First-principles data

formula  space group  case  theory  remark  result
zinc telluride (ZnTe)  -  zinc-site tungsten, Δμ_i = 0 for all elements, relative to the elemental phases  r²SCAN+rVV10 with HSE06 band edges  not checked against measurements  ΔH_f (E_F = E_VBM + E_g/2) 4.69 eV; favoured charge state with the Fermi energy at the middle of the band gap 1 e
alpha-silicon nitride  -  silicon-site gallium, 6c site, 4 nitrogen neighbours, average distance 1.73 Å, chemical potentials fixed at the pure-element values  DFT-HSE06  not checked against measurements  ΔH_f (E_F = E_VBM + E_g/2) 1.68 eV; favoured charge state with the Fermi energy at the middle of the band gap -1 e; formation energy (charge 0, Fermi level at VBM) 3.98 eV; formation energy (charge -1, Fermi level at VBM) 4.75 eV
anosovite-type tantalum(V) nitride  -  interstitial cobalt, Δμ_i = 0 for all elements, relative to the elemental phases  rev-vdW-DF2 with HSE06 band edges  a lower state may be missing; not checked against measurements  ΔH_f (E_F = E_VBM + E_g/2) 0.54 eV; favoured charge state with the Fermi energy at the middle of the band gap 1 e
hafnia (HfO2)  Pca21, #29  oxygen-site sulfur, substitutional 4a site bonded to 3 Hf and 1 O, mean bond length at the site 2.21 Å, atoms exchanged with the pure elemental phases  rev-vdW-DF2 with HSE06 band edges  not checked against measurements  ΔH_f (E_F = E_VBM + E_g/2) 5.13 eV; favoured charge state with the Fermi energy at the middle of the band gap 0.00 e
h-BN  P63/mmc  Bi on B's site, with the pure elements as reservoirs  DFT-HSE06  not checked against measurements  ΔH_f (E_F = E_VBM + E_g/2) 7.96 eV; favoured charge state with the Fermi energy at the middle of the band gap 0.00 e; formation energy (charge +1, Fermi level at VBM) 7.61 eV; formation energy (charge 0, Fermi level at VBM) 7.96 eV; formation energy (charge -2, Fermi level at VBM) 17.61 eV
cubic SrTiO3  Pm-3m  Cu on Sr's site, with the pure elements as reservoirs  DFT-HSE06  not checked against measurements  ΔH_f (E_F = E_VBM + E_g/2) 6.25 eV; favoured charge state with the Fermi energy at the middle of the band gap 0.00 e; formation energy (charge +1, Fermi level at VBM) 5.24 eV; formation energy (charge 0, Fermi level at VBM) 6.25 eV; formation energy (charge -1, Fermi level at VBM) 8.80 eV
α-quartz silicon dioxide  -  interstitial boron, Δμ_i = 0 for all elements, relative to the elemental phases  rev-vdW-DF2 with HSE06 band edges  a lower state may be missing; not checked against measurements  ΔH_f (E_F = E_VBM + E_g/2) 3.32 eV; favoured charge state with the Fermi energy at the middle of the band gap 1 e
gallium(III) nitride (GaN)  -  interstitial ruthenium, Δμ_i = 0 for all elements, relative to the elemental phases  r²SCAN with HSE06 band edges  a lower state may be missing; not checked against measurements  ΔH_f (E_F = E_VBM + E_g/2) 6.58 eV; favoured charge state with the Fermi energy at the middle of the band gap 2 e